compound & system & theory & remark & result \\
\hline
thermal ALD of RuAl on Al-terminated RuAl(100) from Ru(Me-amd)2(CO)2, then Al(CH3)2Cl, then H2 & doses: 10 Pa for 2 s then 100 Pa for 10 s then 100 Pa for 10 s, with 5 s purges, Me-amd: N,N'-dimethylacetamidinate & a mean-field microkinetic model on rev-vdW-DF2 (worse than guessing on published processes) & this model missed its lab check; depends on steps whose barriers are unknown; growth from the precursor alone may be false; the precursor already loosens a ligand as it lands; the model has no sink for the precursor's carbon, so any that stays limits growth; self-limited growth, off the film's composition, with solid C favoured & net GPC (Al, 400 °C) 1.9 atoms/nm²; net GPC (Ru, 400 °C) 0.80 atoms/nm² \\
thermal ALD of NiAl on Al/Ni-terminated NiAl(110) from NiCp(NO), then AlCl3, then H2 & doses: 10 Pa for 2 s then 100 Pa for 10 s then 100 Pa for 10 s, with 5 s purges & a mean-field microkinetic model on optB88-vdW//rev-vdW-DF2 (worse than guessing on published processes) & this model missed its lab check; the model has no sink for the precursor's carbon, so any that stays limits growth; saturation is unsure, as dense layers rebuild the surface; no growth of NiAl, with solid AlN favoured; that may be false, as this functional puts deposition too far uphill & net GPC (Al, 100 °C) 0.00 atoms/nm²; net GPC (Ni, 100 °C) 0.00 atoms/nm²; net GPC (Al, 200 °C) 0.00 atoms/nm²; net GPC (Ni, 200 °C) 0.00 atoms/nm² \\
thermal ALD of RhAl on Al/Rh-terminated RhAl(110) from RhCl3, then AlH(CH3)2 & doses: 10 Pa for 2 s then 100 Pa for 10 s, with 5 s purges & a mean-field microkinetic model on RPBE//rev-vdW-DF2 (worse than guessing on published processes) & this model missed its lab check; growth from the precursor alone may be false; saturation is unsure, as dense layers rebuild the surface; unlimited, CVD-like growth from an endless supply of gas, off the film's composition & net GPC (Al, 200 °C) 0.00 atoms/nm²; net GPC (Rh, 200 °C) 39 atoms/nm² \\
thermally driven ALD of Al$_3$Ta on (110)-oriented, Al-terminated Al$_3$Ta with the pulse sequence Ta((CH$_3$)$_3$CN)(N(CH$_3$)$_2$)3 → Al(CH$_3$)$_3$ & doses: 10 Pa for 2 s then 100 Pa for 10 s, with 5 s purges & a mean-field microkinetic model on r2SCAN+rVV10//rev-vdW-DF2 (worse than guessing on published processes) & this model missed its lab check; growth from the precursor alone may be false; the model has no sink for the precursor's carbon, so any that stays limits growth; the cycles deposit an excess of the co-reactant's metal, with solid C favoured; the co-reactant alone keeps depositing its own metal & net GPC (Al, 400 °C) 70 atoms/nm²; net GPC (Ta, 400 °C) 0.00 atoms/nm² \\